Relaxed structures from a DFT study of the reaction O-Ta(NMe2)4* + H2 → O-TaH(NMe2)3* + HNMe2 (co-reactant's ligand exchange; following O-H* + Ta(NMe2)5 → O-Ta(NMe2)4* + HNMe2; the grafted Ta is bonded to one O of the surface) on α-cristobalite SiO2(101) with 4.9 single silanols per nm²

They can include metastable forms, forms that only their symmetry keeps from distorting, and reference structures, such as a clean host or a free molecule. Many lattices were held, and may come from another functional. Learned potentials proposed many of the starting structures, and made any amorphous part.

A slab (6 C, 34 H, 3 N, 64 O, 32 Si and 1 Ta atoms), relaxed in r2SCAN+rVV10 with the first 40 atoms held:
140
Lattice="12.8567 0 0 -2.0524 12.6918 0 0 0 27.5" pbc="T T F"
H 7.08 2.814 6
H 3.353 5.987 6
H -0.375 9.16 6
H 8.755 12.333 6
H 1.73 0.184 6.474
H 10.859 3.357 6.474
H 7.132 6.53 6.474
H 3.405 9.703 6.474
O 5.86 1.102 7.332
O 2.133 4.275 7.332
O 11.262 7.448 7.332
O 7.535 10.621 7.332
Si 6.589 2.542 7.355
Si 2.862 5.715 7.355
Si -0.866 8.888 7.355
Si 8.264 12.061 7.355
Si 2.254 0.294 7.843
O 9.266 0.518 7.774
Si 11.383 3.467 7.843
O 5.539 3.691 7.774
Si 7.656 6.64 7.843
O 1.812 6.864 7.774
Si 3.929 9.813 7.843
O 10.942 10.037 7.774
O 0 2.816 7.898
O 9.129 5.989 7.898
O 5.402 9.162 7.898
O 1.675 12.335 7.898
Si 5.232 0.017 8.345
O 2.383 1.84 8.29
Si 1.505 3.19 8.345
O 11.512 5.013 8.29
Si 10.634 6.363 8.345
O 7.785 8.186 8.29
Si 6.907 9.536 8.345
O 4.058 11.358 8.29
O 7.806 2.577 8.414
O 4.078 5.75 8.414
O 0.351 8.923 8.414
O 9.48 12.096 8.414
Si 9.109 1.722 8.846
Si 10.777 11.24 8.847
O 10.409 2.679 8.865
Si 5.375 4.889 8.856
O 6.679 5.845 8.868
Si 1.647 8.066 8.853
O 2.955 9.016 8.869
O -0.771 12.189 8.868
O 5.305 0.638 9.832
O 1.552 3.851 9.813
O 10.663 6.997 9.829
O 6.897 10.14 9.85
O 8.946 1.14 10.341
O 5.17 4.288 10.345
O 10.539 10.68 10.342
O 1.413 7.506 10.351
O 0.143 2.128 11.188
Si 0.898 3.559 11.25
O 9.183 5.36 11.249
O 1.845 11.613 11.224
Si 4.659 0.35 11.276
Si 10.008 6.753 11.28
Si 6.305 9.899 11.337
O 5.511 8.488 11.36
O 3.597 1.53 11.59
O -0.144 4.733 11.614
O 9.021 7.977 11.634
O 5.309 11.111 11.736
Si -1.756 10.866 11.846
Si 9.457 1.384 11.857
Si 5.67 4.455 11.878
Si 1.93 7.657 11.878
O 3.403 7.022 12.012
O -0.29 10.209 11.953
O 10.923 0.753 12.104
O 7.15 3.841 12.074
O 9.586 2.954 12.212
Si 12.473 1.111 12.341
O 5.776 6.012 12.278
O 2.037 9.205 12.344
Si 1.229 10.603 12.332
O -1.601 12.424 12.254
O 5.799 0.386 12.424
O 2.07 3.566 12.366
Si 8.676 4.283 12.354
O 11.177 6.722 12.399
Si 4.933 7.383 12.406
O 7.504 9.929 12.422
Si 3.36 2.659 12.724
O 8.406 0.643 12.822
O 4.648 3.634 12.841
Si -0.365 5.856 12.761
O 0.908 6.851 12.846
Si 8.84 9.096 12.795
Si 5.118 12.296 12.826
O 10.1 10.107 12.858
O 1.315 11.409 13.749
O -0.156 1.828 13.794
O 8.798 4.92 13.846
O 5.11 7.878 13.935
H 3.194 0.952 14.138
H 0.764 1.817 14.104
O 2.969 1.895 14.118
H -0.457 4.187 14.237
O -0.666 5.129 14.188
H 9.692 5.081 14.174
H 4.555 8.662 14.19
H 8.122 7.674 14.337
O 8.727 8.421 14.265
O 4.996 11.749 14.336
H 3.644 9.788 14.391
H 1.618 10.932 14.558
H 5.592 1.177 14.927
H 0.785 8.919 15.357
H 2.451 8.338 15.545
H 6.755 10.016 15.551
Ta 4.018 10.908 15.776
C 5.552 1.269 16.013
C 1.671 8.942 16.009
N 2.131 10.317 16.243
H 4.568 1.674 16.285
H 6.31 2.004 16.319
H 6.673 8.434 16.326
H 0.128 10.973 16.409
C 6.511 9.505 16.485
N 3.754 12.683 16.647
N 5.121 9.747 16.871
C 1.088 11.065 16.938
H 1.384 8.472 16.96
H 1.348 12.121 16.999
H 7.197 9.858 17.265
H 4.898 7.964 17.964
H 0.935 10.678 17.956
C 5.825 0.099 18.094
C 4.736 9.043 18.081
H 3.682 9.214 18.305
H 6.602 0.805 18.419
H 4.863 0.46 18.488
H 3.98 11.822 18.56
H 5.338 9.385 18.935
